Calculated properties

Cd substituting for Au (9-fold site) in SrAu4Zn6 in P-6m2 (12.5% Cd) was studied in PBEsol, where its N(E) within ~0.4 eV of EF equals 0.368 states/eV per atom. A substitutional zirconium impurity at the yttrium site (site 2 of 2) in intermetallic LaY₄Cu₅ in P4/mmm, #123 (1 in every 16 substituted) was studied in r2SCAN, where its N(E) within ~0.4 eV of EF equals 0.692 states/eV per atom. Within MS1, barium titanium nickel arsenide (BaTiNiAs₂) in I4̄m2, #119 (remark: doubtful: the gap is so narrow that the bands may be crossed or inverted) is found to have a calculated Eg^dir of 0.133 eV. The (101) face of CuAl2-type dichromium boride (8.1 Å thick film) was studied in MACE-MPA-0 (machine-learned potential), where its γ_surf equals 3.21 J m-2. Within HISS, a (112̄0) slab of potassium copper telluride (KCuTe) (film thickness ~11 Å, plane indexed on the ordered lattice, Rb replacing the outermost K atoms) is found to have a calculated Eg^dir of 2.560 eV. N substituting for As in chalcopyrite CdSiAs2 in I-42d (1 in 16) was studied in HSE06, where its cell parameter a equals 5.874 angstrom, its c equals 10.67 angstrom, its mean distance between the dopant and its 4 nearest neighbours equals 2.140 angstrom and its volumetric strain based on volume per atom equals -4.118 %. The (11-20) surface of BaVRuO6 in P312 (5.1 Å film) was studied in HSE12 (remark: not the ground state), where its largest single-site spin moment (m_max) equals 0.470 μB. Within EAM (force field), intermetallic TiTaMo₃ in Fmm2, #42 is found to have a cell volume per atom of 16.4 Å³/atom. Within r2SCAN, a neutral calcium antisite on the iron site in Ca1 Cl1 Fe1 O2 in C2/m, #12 (periodic cell with 30 atoms) (remark: not the ground state) is found to have a mean outward relaxation of the nearest neighbours around the defect of 0.196 angstrom and a maximum atomic displacement in the host lattice of 0.459 angstrom. Within LDA, a neutral magnesium antisite on the cadmium site in magnesium cadmium telluride (MgCdTe₂) in Pmn2₁, #31 (32 atoms per supercell, pure elements as reference) (remark: doubtful: it includes the strain energy of another functional's geometry) is found to have a formation enthalpy of -0.90 eV. Within PET-OMAD-S (machine-learned potential), intermetallic Sc₄PdIn₃ in P4/mmm, #123 is found to have a C44 of 53.85 GPa and a Voigt-Reuss-Hill Poisson ratio ν_VRH of 0.305. Within HSE12s, intermetallic Mg₆InGa₅ in C2/m, #12 is found to have a N(E) within ~0.4 eV of EF of 0.307 states/eV per atom.